{"compound": "ordered Mg0.2Cd0.8Se", "space_group": "#82", "system": "neutral Se vacancy (V_{Se})", "method": "HSE", "net magnetic moment of the vacancy supercell relative to the pristine supercell [μ_B]": 0.00}
{"compound": "Lu2(HPO3)3", "space_group": "#62", "method": "r²SCAN", "stabilisation energy of the self-trapped hole relative to the delocalised hole [eV]": 0.964, "depth of the hole polaron level [eV]": 2.57}
{"compound": "AgBiS2", "space_group": "#166", "method": "r²SCAN", "VB1–VB2 splitting at the VBM [eV]": 0.69}
{"compound": "Zr3Ir", "space_group": "I-42m", "method": "r²SCAN", "elongation of the equilibrium crystal habit": 1, "particle flatness (Wulff model)": 1, "surface area fraction of the dominant form on the equilibrium crystal shape [%]": 20, "average surface energy γ_avg of the Wulff particle [J/m²]": 1.813, "energy of formation of a 5 nm nanocrystal [eV atom⁻¹]": -0.285, "sphericity of the Wulff shape": 0.98}
{"compound": "full-Heusler Ru2VGe", "system": "(211) slab", "method": "r²SCAN", "work function φ [eV]": 4.28}
{"compound": "MgGeP2", "space_group": "#122", "method": "HSEsol", "magnetic moment per atom [μ_B/atom]": 0.00}
{"compound": "Ag2InBSe4", "space_group": "I-4", "method": "HSE", "calculated band gap [eV]": 1.51}
{"compound": "Bi11In20OsSe48", "space_group": "#1", "method": "r2SCAN+rVV10", "crystal density [g/cm3]": 6.31, "decomposition energy (negative if stable) [meV atom⁻¹]": 112, "E_coh per atom [eV atom⁻¹]": 3.21, "DOS at the Fermi level [per eV per atom]": 0.00}
{"compound": "Zr5Ti7O24", "space_group": "#7", "system": "Cu at an interstitial site (Cu_{i})", "method": "r2SCAN, against HSE06's band edges", "donor level below the CBM [eV]": 0.69, "depth of the defect's deepest level from the nearer band edge [eV]": 2.05}
{"compound": "Sr3(BO3)As", "space_group": "P63/mmc", "method": "HSE", "calculated band gap [eV]": 2.81}
{"compound": "BiAsO4", "space_group": "I41/a", "method": "r2SCAN+rVV10", "rigidity modulus [GPa]": 46, "Young's modulus of elasticity [GPa]": 125}
{"compound": "Cu2SnSe2S", "space_group": "#9", "method": "r²SCAN", "crystal density [g/cm3]": 5.45, "decomposition energy (negative if stable) [meV atom⁻¹]": 19, "E_coh per atom [eV atom⁻¹]": 3.54}